Computed values

According to hybrid DFT (HSE06), N on O's site with added H near the interface of amorphous Al2O3 on amorphous InGaZnO4 (6.5 Å into the amorphous InGaZnO4 from interface 1) (remark: one site in one model; one charge is only metastable; the glass itself may hold the carrier; the passivant doesn't stay bonded at the defect; includes a wider rearrangement of the stack; this method missed its lab check) has a defect level (+2/+1) above E_V of a-InGaZnO4 of 2.92 eV.
According to TASK, the Zn_Si substitutional defect near the amorphous SiO2–amorphous InGaZnO4 interface, model 2 (1.6 Å from interface 2 in a-SiO2, coordinated by 4 O) (remark: one site in one model; includes a wider rearrangement of the stack; involves a charge at which the stack's own anions bond to each other; not converged with the cell's size; the same calculation in HSE06 missed its lab check) has a defect level (+1/-2) above E_V of a-InGaZnO4 of 0.32 eV.